Computed values

## β-Ga<sub>2</sub>O<sub>3</sub> (010) surface without adsorbates, surface Ga atom (bonded to 3 O, and to N of the adsorbate; level with the adsorbate-free surface's top heavy atom; Ga-O 1.78 to 1.88 Å, Ga-adsorbate N 2.05 Å) beside reacted SiMe2(NMe2)2 (split into C4H12NSi (on Ga and O) and C2H6N (on Ga)), coverage 0.73 per nm²
PBEsol ΔSCF on r²SCAN+rVV10 geometries results
remark: its lab check passed, but had no case like this; the surface is metastable, as it has a lower form; its calibration, in a metal, may not carry over; other products may be lower
BE(Ga 2p3/2) relative to E<sub>vac</sub> of the surface prior to adsorption (single-line experimental calibration): 1122.76 eV